Computed values

Within r2SCAN meta-GGA, Mg3Zn2Se5 (space group I-4m2) is found to have a unit cell dimension a of 4.115 angstrom, a unit cell dimension c of 29.31 angstrom, a mass per unit volume of 4.005 g/cm^3, a mean nearest-neighbour distance of 2.518 angstrom, a shortest Se–X distance (X in the first shell) of 2.472 angstrom and a maximum first-shell Se–neighbour separation r_max of 2.563 angstrom.
SrNiCl6 (space group R-3m) was studied in PET-MAD-S 1.6 (machine-learned potential) (remark: without LO-TO splitting), where its maximum zone-center phonon frequency (no LO-TO splitting) equals 349 cm⁻¹.